orthorhombic Cu2NbTa2W (No. 65) was studied in r2SCAN, where its enthalpy of formation equals 0.10 eV per atom.
Within LC-ωPBE, orthorhombic Sr$_{2}$PbGeO$_{4}$ (Pmm2, No. 25) is found to have a calculated band-gap energy of 6.55 eV.
orthorhombic MnMo2Pt4V (No. 65) was studied in r2SCAN (remark: doubtful), where its volumetric mass density equals 15.14 g/cm3, its average nearest-neighbor distance equals 2.712 Å, its a-axis lattice constant equals 5.456 Å, its lattice parameter b equals 7.968 Å, its c lattice constant equals 5.439 Å and its average Mo-site bond length (12 nearest neighbors) equals 2.755 Å.
trigonal K$_{3}$InNb$_{2}$O$_{8}$ (P-3m1, No. 164) was studied in AM05, where its hole conductivity effective mass (directional harmonic mean) equals 2.507 mₑ.
rhombohedral Li$_{2}$NaInCl$_{6}$ (R3, No. 146) (-1.6% biaxial strain in the (10-10) plane) was studied in PBEsol (remark: without LO-TO splitting), where its ω$_{max}$(Γ) equals 294 1/cm.
Within HSE06+BSE, trigonal CsYSnCl$_{6}$ (P312, No. 149) is found to have an E$_{B}$ of the lowest-lying direct exciton of 1.245 eV, a lowest dipole-allowed exciton energy of 3.625 eV and a real part of the complex refractive index at 589 nm with excitonic effects of 1.974.
tetragonal Y$_{3}$PdCd$_{2}$ (P4/mmm, No. 123) was studied in HSE06, where its C$_{33}$ equals 85.40 GPa, its C$_{44}$ equals 35.32 GPa, its Poisson's ratio (Voigt–Reuss–Hill average) equals 0.296, its v$_{L}$ (polycrystal) equals 4.015 km s⁻¹, its polycrystalline transverse sound velocity equals 2.162 km s⁻¹ and its Debye temperature (elastic) equals 246.7 K.
K2Na2ZrSe4 (C2/m) was studied in r2SCAN, where its hole conductivity effective mass (directional harmonic mean) equals 0.652 mₑ.